DFT results

When CoCp2 adsorbed on bare Ge(100), with buckled dimers (p(2×2)) (coverage 0.78 per nm², intact) is calculated with RPBE-D3//r2SCAN+rVV10 (remark: the same calculation in r2SCAN+rVV10 missed its lab check; partly dissociated, with a bond stretched by over 18%; a dense layer's value rather than a lone molecule's), the adsorption energy (negative if bound) is -1.17 eV.

When an O atom (bonded to 2 In and 1 Ga; 2.29 Å from the defect) at an O vacancy (charge +2; the missing O was bonded to 3 In and 1 Zn; nearest metals In at 2.2 Å, In at 2.3 Å, In at 2.6 Å, Zn at 2.7 Å and Ga at 3.1 Å) in a-InGaZnO$_{4}$ cooled at a rate of 3 × 10¹² K/s is calculated with HSE06 on r2SCAN geometries (remark: such values missed their lab check; a learned potential made the glass), the ¹⁷O quadrupolar coupling constant C_Q is 6.21 MHz.

We ran harmonic transition-state theory on optB88-vdW//rev-vdW-DF2 on the reaction Al(N(CH3)2)2Cl* → Al(N(CH3)2)Cl* + N(CH3)2* on Al-terminated Al3Ti(110) (remark: the same calculation in rev-vdW-DF2 missed its lab check on barriers) and found that its log10 k$_{fwd}$ (s⁻¹) at 200 °C is 4.4, its log10 k$_{fwd}$ (s⁻¹) at 300 °C is 6.0, its log10 k$_{fwd}$ (s⁻¹) at 400 °C is 7.1, its common logarithm of the rate constant of the back reaction in s⁻¹ per site, at 300 °C and unit coverages is 5.5 and its log10 of the reactive uptake coefficient per gas-surface collision at T = 300 °C is 0.0.

We ran B2GP-PLYP-D3(BJ)//ωB97X-D3(BJ) on the TaH$_{4}$⁺ + H + 2e⁻ channel in electron ionization of gaseous TaH$_{5}$ (remark: not checked against measurements) and found that its thermochemical onset at 0 K is 10.44 eV.

When a Ga atom (bonded to 4 O at 1.87 Å) in amorphous In-Ga-Zn oxide (In:Ga:Zn = 1:3:2) (defect-free, quenched sample 7) is calculated with HSE06 on r2SCAN geometries (remark: such values missed their lab check; a learned potential made the glass), the ⁷¹Ga C_Q is 35.6 MHz.

We ran BEEF-vdW on rescaled rev-vdW-DF2 geometries on substitutional S at a lattice site 2.2 Å below the stepped Ir(211) surface (remark: the same calculation in rev-vdW-DF2 missed its lab check on pure metals; metastable, as the impurity lies over 1 eV lower away from the site) and found that its energy to replace one iridium atom with sulfur, using gaseous H$_{2}$S minus H$_{2}$ as the source and solid iridium as the sink is 2.00 eV and its solute segregation energy (zero at the corresponding site 4.6 Å deep, negative where this site is more stable) is -0.56 eV.

We ran PBEsol on r2SCAN+rVV10 geometries on RP-structured Sr$_{3}$Hf$_{2}$O$_{7}$ (stress-free, space group Cmc21, the ideal Ruddlesden-Popper cell's axes a ≤ b) (remark: not checked against measurements) and found that its mean Sr Born charge Z* parallel to a is 2.42 e, its site-averaged b-axis Born effective charge of strontium is 2.42 e, its mean cc component of the Born effective charge tensor of Sr is 2.62 e, its mean Hf Born charge Z* parallel to a is 5.65 e, its site-averaged b-axis Born effective charge of hafnium is 5.65 e and its mean cc component of the Born effective charge tensor of Hf is 5.23 e.

When the reaction Ni(dmap)2(g) + 2 SiH3Cl(g) → NiSi2(s) + CH3N(CH3)CH2C(CH3)O(g) + CH3CHCH2(g) + CH3NCH2(g) + 2 H2(g) + 2 HCl(g) + H2O(g) (dmap: 1-dimethylamino-2-propoxide) is calculated with rev-vdW-DF2 (remark: this method missed its lab check, putting depositions too far uphill), the reaction energy (electronic) is 1.62 eV, the reaction free energy ΔG(T = 200 °C, p$_{i}$ = 1 bar for each gas) is -2.60 eV, the reaction free energy ΔG(T = 300 °C, p$_{i}$ = 1 bar for each gas) is -3.39 eV and the reaction free energy ΔG(T = 400 °C, p$_{i}$ = 1 bar for each gas) is -4.19 eV.

We ran HSE06 hybrid DFT on Y-substituted m-phase Hf$_{0.5}$Zr$_{0.5}$O$_{2}$ (P21/c) with an Y cation fraction of 12.5% and a compensating O-vacancy fraction of 3.12% (stress-free, one quasi-random Hf14Zr14Y4O62 cell) (remark: not checked against measurements) and found that its mean optical dielectric constant is 4.25.

We ran HSE06-D3(BJ)//r2SCAN+rVV10 on the reaction O-H* + SiMe(OMe)3 → O-SiMe(OMe)2* + MeOH (first ligand exchange) on alpha-cristobalite SiO$_{2}$ (101) surface, single silanol coverage 4.9 /nm² (1.63 nm² cell) (remark: r2SCAN+rVV10 missed its lab check on barriers; a higher saddle may lie on the way) and found that its activation barrier from the adsorbed state is 1.24 eV, its relative energy of the transition state (zero = separated reactants) is 0.13 eV and its barrier for the back reaction of the adsorbed products is 1.29 eV.

We ran HSE06 on r2SCAN geometries on an In atom (bonded to 5 O; to 6 O without the defect; 3.63 Å from the defect) at interstitial H (charge -1; as H on metal; nearest metals In at 1.8 Å, In at 2.0 Å, Ga at 3.3 Å, Ga at 3.4 Å and Ga at 3.5 Å) in indium gallium oxide (amorphous, 3 In per 1 Ga) (remark: such values missed their lab check, which had only other elements; a learned potential made the glass; usually not the lowest form at this charge; includes a lasting rearrangement of the glass) and found that its QCC C_Q for In-115 is -278 MHz.

We ran LAK on r2SCAN geometries on an O atom (bonded to 1 In and 3 Zn; 3.05 Å from the defect) at an O vacancy holding two H (charge 0; as two H on metals; the missing O was bonded to 1 In and 2 Zn; nearest metals Zn at 2.2 Å, In at 2.2 Å, Zn at 2.4 Å, In at 2.9 Å and Zn at 3.2 Å) in amorphous In-Ga-Zn oxide (In:Ga:Zn = 2:1:3) (remark: such values missed their lab check; a learned potential made the glass; the sign means little, as η is near 1) and found that its ¹⁷O quadrupolar coupling constant C_Q is -1.63 MHz.

When the gas-phase dissociative electron attachment e⁻ + PdCp(allyl) → PdCp⁻ (rearranged) + allyl is calculated with r2SCAN-D4//ωB97X-D3(BJ) (remark: not checked against measurements), the thermochemical onset at 0 K is 1.74 eV.

When the reaction O-H* + BuCHCH2 → O-(BuCHCH2·H)* (BuCHCH2 = 1-hexene) on a-HfO$_{2}$ (6.7 OH/nm²) (1.19 nm² cell) is calculated with HSE06-D3(BJ)//r2SCAN+rVV10 (remark: r2SCAN+rVV10 missed its lab check on barriers; one patch of a glass that a learned potential made), the E$_{a}$ from the adsorbed state is 1.98 eV and the ΔE$_{TS}$ (vs. separated reactants) is 0.94 eV.

When an oxygen divacancy (VO–VO) in monoclinic zirconium oxide (charge -1, spin 1/2, on the O site with 4 Zr at a mean 2.21 Å and the O site with 4 Zr at a mean 2.21 Å, about Ci symmetry, nucleus: Zr with 6 O at 2.05 to 2.29 Å, 3.36 Å from the atom with the most spin, mean of 2 alike) is calculated with HSE06 hybrid DFT (remark: hardly checked against measurements for such a metal; much of the isotropic part may be the PAW potential's error; the isotropic part is numerically unsure by about 3 MHz; the orbital term is left out, and may be large; the isotropic part lacks core polarization), the ⁹¹Zr isotropic hyperfine coupling constant is 16.0 MHz.

When Ca on Zn's site in wurtzite ZnO [P63mc] (neutral, 1e20 defects/cm³, averaged over directions) is calculated with PBEsol (partly with r2SCAN force constants) + T-matrix and Boltzmann transport (remark: the same calculation in r2SCAN missed its lab check), the κ$_{ph}$ at T = 200 K is 58.8 W m-1 K-1, the κ$_{ph}$ at T = 400 K is 27.4 W m-1 K-1 and the κ$_{ph}$ at T = 600 K is 17.0 W m-1 K-1.

When one CO2 molecule in hydrogenated amorphous silicon carbide (SiC:H) with 42% H (modelled as Si40C44H60) (at one cell's bottleneck, in a ring of 9 Si and 9 C atoms, centred 1.19 Å from the nearest atom of the undisturbed glass, closest contact C to H 1.90 Å) is calculated with rev-vdW-DF2 on r2SCAN+rVV10 geometries (remark: not checked against measurements; the glass is a bond-switching model; for the intact gas, which may also react with the glass), the permeation barrier (highest point on the lowest-barrier path through the glass, relative to the free gas) is 2.28 eV and the activation energy for diffusion, from the most stable site to the top of the easiest path through the glass is 2.01 eV.

When the dissociative attachment process e + InH$_{2}$(AsH$_{3}$) → H⁻ + InH(AsH$_{3}$) in the gas phase is calculated with PBE0-D3(BJ)//ωB97X-D3(BJ) (remark: not checked against measurements), the thermochemical onset at 0 K is 0.93 eV.

When the gas-phase dissociative ionization e⁻ + Ni(MeCp) → Ni + MeCp⁺ + 2 e⁻ is calculated with PBE0-D3(BJ)//ωB97X-D3(BJ) (remark: not checked against measurements; a ground state's spin is unsure), the thermochemical onset at 0 K is 10.45 eV.

We ran DFT (PBEsol) on randomly placed Mo vacancies in Mo3Si [Pm-3n] (3.1 per 100 lattice sites, or 4% of the Mo sites) and found that its RMS atomic displacement from lattice sites is 0.06 Å and its largest principal strain against the perfect crystal at equal volume (in any cell, uncertain by up to 2 points) is 0.6 %.

When an In atom (with a share of the trapped electrons; neighbours O at 2.16, 2.23, 2.32 and 2.35 Å; nearest metal Ga at 2.79 Å; 4.42 Å from the defect) at interstitial H (charge -1; as a hydroxyl; nearest metals Zn at 2.5 Å, Zn at 2.5 Å, Zn at 2.5 Å, Ga at 3.2 Å and Ga at 3.2 Å) in amorphous indium gallium zinc oxide with an atomic ratio of In:Ga:Zn = 1:2:1 is calculated with r2SCAN meta-GGA (remark: such values missed their lab check, which had only other elements; a learned potential made the glass; metals trap two of the electrons, and in HSE06 such forms are almost never as stable as charge +1; includes a lasting rearrangement of the glass), the QCC C_Q for In-115 is -263 MHz and the EFG asymmetry parameter η is 0.83.

When one Ne atom in amorphous phase of Si$_{4}$O$_{5}$N$_{2}$ (at one cell's lowest site, centred 2.91 Å from the nearest atom of the undisturbed glass, closest contact Ne to O 2.93 Å) is calculated with PBE0-D3(BJ) on r2SCAN+rVV10 geometries (remark: not checked against measurements; a learned potential made the glass), the solution energy (relative to the free gas, negative if bound) is -0.08 eV.

When C on Al's site in wurtzite AlN [P63mc] (in its lowest form at each charge) is calculated with HSE06 hybrid DFT (remark: not checked against measurements), the relaxation volume (charge state +1, electron reservoir at the VBM) is -12.7 Å3, the trace of the relaxation volume tensor for q = +1, E$_{F}$ at the CBM is -5.7 Å3, the dE_f/dε_∥ ((001) biaxial strain, tension positive, charge state +1, E$_{F}$ = E$_{VBM}$) is 354 meV/% and the strain derivative of the defect formation energy under uniaxial tension along [100], charge state +1, Fermi level at the VBM is 126 meV/%.

We ran ωB97M-V//ωB97X-D3(BJ) on the gas-phase dissociative ionization e⁻ + AlH(OH)2 → Al(OH)2 + H⁺ + 2 e⁻ (remark: not checked against measurements) and found that its thermochemical onset at 0 K is 17.18 eV.